Computed values

At the DFT (LDA) level, B substituting for C in LaCo3CuC (P6/mmm) (1 in 6) (remark: doubtful: it includes the strain energy of another functional's geometry) shows a ΔE_sub of -0.36 eV. At the DFT (r2SCAN) level, the point defect Ca_Sc (site 2 of 4) in strontium scandium oxide Sr₃Sc₄O₉ (R3) (1 in 8) shows a ΔE_sub of 4.30 eV. According to PET-OMat-S (machine-learned potential), Ti substituting for In in MgAg2InF7 (Imma) (1 in 4) has a ΔE_sub of -3.74 eV. According to r²SCAN+rVV10, the point defect Ru_Si in K2NiF4-type C2S (1 in 5) has a ΔE_sub of 6.47 eV. According to hybrid DFT (HSE06), the point defect Se_Br (1-fold site) in rubidium hexabromotellurate (Rb₂TeBr₆) (I4/m) (1 in 24) (remark: doubtful: it includes the strain energy of another functional's geometry) has a ΔE_sub of 2.15 eV. According to SevenNet-0 (machine-learned potential), the point defect As_Au in barium gold sulfide Ba₂AuS₃ (C2/m) (1 in 5) (remark: doubtful) has a ΔE_sub of 0.20 eV. According to MACE-MPA-0 (machine-learned potential), Mn-site vanadium in manganese rhodium antimonide Mn₂Rh₃Sb (P3̄m1) (1 in 12) has a ΔE_sub of 0.38 eV. According to hybrid DFT (HSE06), the point defect Lu_Mg (site 2 of 2) in magnesium bismuth oxide MgBiO₃ (R3) (1 in 8) has a ΔE_sub of -2.02 eV. At the hybrid DFT (HSE06) level, the point defect Au_Hg (site 1 of 2) in ordered Cd₀.₅Hg₀.₅Se (P1) (1 in 8) shows a ΔE_sub of 1.66 eV. At the GAM level, the point defect Se_S (next to 1 Cd and 3 Mo) in Chevrel phase CdMo₆S₈ (1 in 16) (remark: doubtful: it includes the strain energy of another functional's geometry) shows a ΔE_sub of 0.56 eV. At the hybrid DFT (HSE06) level, the point defect La_Ba in barium monoxide (BaO) (P4₂/mnm) (1 in 16) (remark: doubtful: it includes the strain energy of another functional's geometry) shows a ΔE_sub of -1.24 eV. According to DFT (LDA), the point defect Ga_Al (next to 10 Al and 3 Co) in Co-Al compound Co₂Al₅ (P6₃/mmc) (1 in 20) (remark: doubtful: it includes the strain energy of another functional's geometry) has a ΔE_sub of 0.27 eV. At the DFT (PBEsol) level, the point defect Co_Ta in beta-TaNO (P2₁/c) (1 in 8) shows a ΔE_sub of 7.73 eV. At the r²SCAN+rVV10 level, the point defect Sn_Mg (4-fold site) in beta′-Mg₉Si₅ (1 in 18) shows a ΔE_sub of 1.41 eV. At the DFT (PBEsol) level, Hf-site vanadium (next to 5 Hf, 4 Rh and 4 Zr) in ordered Hf₁.₅Zr₀.₅Rh (P4mm) (1 in 12) shows a ΔE_sub of 0.95 eV. At the DFT (r2SCAN) level, the point defect Hf_Ca in Ca-Y-Pt compound Ca₂YPt₉ (C2/m) (1 in 6) shows a ΔE_sub of 0.70 eV. According to DFT (r2SCAN), Zr substituting for Bi in Cu3BiSe4 (I-42m) (1 in 4) has a ΔE_sub of -2.97 eV. At the r²SCAN+SOC level, Ga substituting for Au in AuAg2 (Fddd) (1 in 8) (remark: doubtful: it includes the strain energy of another functional's geometry) shows a ΔE_sub of 0.05 eV. According to vdW-DF3-opt1, the point defect Pb_Zr in 1T-zirconium ditelluride (1 in 9) has a ΔE_sub of 3.07 eV. According to DFT (r2SCAN), the point defect Cd_Mg (site 1 of 2) in ordered Mg₀.₅Hg₀.₅S (P1) (1 in 8) has a ΔE_sub of 1.69 eV. According to DFT (PBEsol), the point defect Ge_C (site 3 of 3) in yttrium carbide Y₄C₅ (Pbam) (1 in 20) has a ΔE_sub of 1.92 eV. According to PET-OMAD-S (machine-learned potential), the point defect Al_Zn in Ba-Zn-Sn compound BaZnSn (P6₃/mmc) (1 in 8) has a ΔE_sub of 0.00 eV. At the MS-PBEl level, the point defect Bi_Ge in Sc₂GeSe₄ (I4₁/amd) (1 in 4) (remark: doubtful: it includes the strain energy of another functional's geometry) shows a ΔE_sub of 0.75 eV. At the MACE-MPA-0 (machine-learned potential) level, the point defect Se_S (site 2 of 4) in niobium molybdenum vanadium sulfide Nb₂MoVS₈ (P6̄m2) (1 in 24) (remark: doubtful: it includes the strain energy of another functional's geometry) shows a ΔE_sub of 0.20 eV.